First-principles data

According to r2SCAN+rVV10, a free-standing (-111) film of 6 cation layers cut from monoclinic (P21/c) HfO2 (bare, doped with 2 La for Hf and 1 O vacancy per 44 Å² cell, dopants in the middle layers) (remark: not checked against measurements) has a mean effective coordination number of La of 6.6, a mean bond length of La of 2.402 Å, a mean Bader charge of La of 2.12 e, a shortest distance from La to La of 3.61 Å, a shortest distance from La to O vacancy of 1.61 Å and a mean change in the bond vectors far from the dopants of 0.06 Å.